Simulation summary

Q: What does r2SCAN+rVV10 give for the reaction Si-N + CH3OH → Si-OCH3 + H-N of one molecule with one Si-N bond in amorphous Si36N22C28H54 (SiCN:H, [H] = 39 at.%) (at one 1.77 Å bond chosen for its low-energy transition state, attacked Si coordinated by 2 N and 2 C, leaving N by 1 H and 2 Si at 116° and 118° to that bond) (remark: this method missed its lab check on reaction energies; the glass is a bond-switching model; the attacked bond doesn't fully break)?
A: The reaction energy (from the free gas and the empty glass, negative if favourable) is -0.80 eV.

Task: estimate the rev-vdW-DF2 result for the reaction Ru(C2H5)* + H* → Ru* + C2H6* on Ru(0001) (remark: this method puts whole depositions too far uphill).
Answer: reaction energy (each species adsorbed separately) 0.40 eV

Task: estimate the r2SCAN+rVV10//rev-vdW-DF2 result for cleavage of hydrogen from surface-bound CH3OH, with CH3O and H both staying adsorbed, on tetragonal MoSi2(112) terminated by silicon (remark: not checked against measurements).
Answer: reaction energy (each species adsorbed separately) -1.41 eV

Q: What does r2SCAN+rVV10 give for the reaction Ge-O + HF → Ge-F + H-O of one molecule with one Ge-O bond in GeO2 with an amorphous structure (a single typical 1.75 Å bond between the attacked Ge (bound to 4 O) and the leaving O (bound to 2 Ge, bond angle 132°)) (remark: this method missed its lab check on reaction energies; a learned potential made the glass; the attacked bond doesn't fully break)?
A: The reaction energy (from the free gas and the empty glass, negative if favourable) is -0.27 eV.

Q: What does optB88-vdW//rev-vdW-DF2 give for SiH(CH3)3(ads) → Si(CH3)3(ads) + H(ads) on the Cu(111) surface (remark: not checked against measurements)?
A: The reaction energy (each species adsorbed separately) is -0.05 eV.

Task: estimate the rev-vdW-DF2 result for *Al(CH3CH(CH2)CH3)3Cl + *Ta(CH3)3Cl → *Al(CH3CH(CH2)CH3)2Cl + *Ta(CH3CH(CH2)CH3)(CH3)3Cl over Al3Ta(110) (Al-terminated) (remark: this method puts whole depositions too far uphill; a pose with a barely broken bond is lower).
Answer: reaction energy (each species adsorbed separately) 0.62 eV

Q: What does RPBE//rev-vdW-DF2 give for the reaction C2H6(a) → C2H5(a) + H(a) on δ-Ni2Si(100), Ni termination, b < a < c axis convention (remark: not checked against measurements)?
A: The reaction energy (each species adsorbed separately) is 0.56 eV.

Q: What does PBE0-D3(BJ) on r2SCAN+rVV10 geometries give for the reaction Si-O + H2O → Si-OH + H-O of one molecule with one Si-O bond in amorphous SiOₓ with x = 1.75 (modelled as Si40O70) (mean over 3 typical bonds) (remark: the same calculation in r2SCAN+rVV10 missed its lab check on reaction energies; the glass is a bond-switching model)?
A: The reaction energy (from the free gas and the empty glass, negative if favourable) is 0.68 eV.

Task: estimate the rev-vdW-DF2 result for COOH(ads) → COH(ads) + O(ads) on the Mo(321) surface (remark: not checked against measurements).
Answer: reaction energy (each species adsorbed separately) -1.25 eV

Task: estimate the HSE06-D3(BJ)//r2SCAN+rVV10 result for the reaction Cl* + H* → HCl(g) (recombinative desorption) with one atom from each of two neighbouring top atoms that aren't dimerised (GeH-Cl and SnH-H) on hydrogen-passivated (2×1) reconstruction of the germanium (001) surface, outside the reaction site (in-plane supercell area 2.56 nm²) (remark: not checked against measurements).
Answer: reaction energy (to the separated products) 0.31 eV, reaction energy (to the adsorbed products, before desorption) 0.11 eV and desorption energy of the gaseous product 0.20 eV

Task: estimate the r2SCAN+rVV10//rev-vdW-DF2 result for the reaction RhH(PF3)2* → RhH(PF3)* + PF3* on Rh(111) (remark: this method puts whole depositions too far uphill; a bond is so stretched that an adsorbate may be little more than its pieces; a ligand is bound by another atom than usual; the slab's lower magnetic state isn't used).
Answer: reaction energy (each species adsorbed separately) -0.29 eV

Task: estimate the r2SCAN+rVV10 result for the reaction Cl(g) + H* → HCl(g) (abstraction by a radical) at a surface Si atom on H/Si(110) (in-plane supercell area 1.25 nm²) (remark: not checked against measurements).
Answer: reaction energy (from the separated reactants to the separated products) -1.12 eV, reaction energy (from the separated reactants to the adsorbed products, before desorption) -1.33 eV and desorption energy of the gaseous product 0.22 eV